First-principles data

compound  space group  theory  remark  highest phonon wavenumber at q = 0 (without LO–TO splitting) [cm⁻¹]
Cs₅AgBr₄  #139  DFT (PBEsol)  without LO-TO splitting  90